Calculated properties

| compound | space group | theory | remark | formation energy [eV/atom] | experiment |
|---|---|---|---|---|---|
| La2LuCr3O9 | P6_3cm | PBE+U | - | -3.00 | - |
| Cs2BaPbBr6 | P4/mmm | DFT (PBE) | - | -1.74 | - |
| PtNi3Si4 | Pm | DFT-LDA | doubtful: it includes the strain energy of another functional's geometry | -0.59 | - |
| ZnSnO2 | P4/nmm | DFT-LDA | - | -1.30 | - |
| Ga2Se2Te | R-3m | DFT-LDA | doubtful: it includes the strain energy of another functional's geometry | -0.33 | - |
| fluorite TiO2 | - | MACE-MPA-0+D3(BJ) (machine-learned potential) | - | -3.00 | TiO2 (phase not stated): formation enthalpy = -912 kJ/mol (rhombic form) |
| TiPtS2Se2 | P2/m | PBE+D3(BJ) | - | -0.76 | - |
| LaYRh6Sn4 | P6/mmm | DFT (PBE) | - | -0.62 | - |